First-principles data

Compound & Space group & Functional & Net moment [μB/atom] \\
\hline
Y$_2$PbC & P6$_3$/mmc & r2SCAN+rVV10 & 0.00 \\
Tl2BaO2 & R-3m & r2SCANh & 0.00 \\
CaIn$_5$Sn$_2$ & I4/mmm & GGA-PBE & 0.00 \\
HfGeTe & P4/nmm & r2SCAN+rVV10 & 0.00 \\
Ca$_3$Rh$_2$H$_9$ & P-3m1 & GGA-PBEsol & 0.00 \\
Li$_7$BaZn$_2$ & R3m & r²SCAN & 0.00 \\
CsSb$_3$Te$_2$ & Cm & r²SCAN & 0.00 \\
Ba$_2$AgO & Cmme & r2SCAN+rVV10 & 0.11 \\
ScTiC$_2$ & R-3m & r²SCAN & 0.00 \\
MgAg$_7$ & P4/mmm & r²SCAN & 0.00 \\
KCaBN2 & I4mm & r²SCAN & 0.00 \\
SiTe & Cmc21 & r2SCAN+rVV10 & 0.00 \\